DFT results

- α-cristobalite SiO2(101) with 4.9 single silanols per nm², band of the umbrella of CH3 bonded to Al (3 modes per cell) at the reacting site after the step O-SiMe3* + [AlMe2(OiPr)]2 → O-Al2Me3(OiPr)2* + SiMe4 (earlier: SiMe3(NMe2) binds at O-H and loses NMe2 as HNMe2), 1.6 nm² cell: r2SCAN+rVV10 (remark: such values missed their lab check in r2SCAN+rVV10; the product may have lower forms) harmonic wavenumber (intensity-weighted mean) 1202 cm-1, harmonic wavenumber with D in place of H 950 cm-1